First-principles data

formula, symmetry, system, functional, remark, WF [eV]
TiV4Pt5, "P4/mmm, no. 123", "(1 1 0) face, 7.6-Å-thick slab", DFT-r2SCAN, -, 4.67
PtSSe, -, "As_{Se} (site 2 of 3) in a sheet, 1 out of 9", r2SCAN+D3(BJ), doubtful, 5.65
BaGa3, -, "(10-11) surface slab, approx. thickness 7 Å, Ge instead of the outermost Ga", DFT-r2SCAN, -, 3.43
Ba2SnBi2, Immm, "(001) surface, 15.3 Å film", HISS, -, 1.32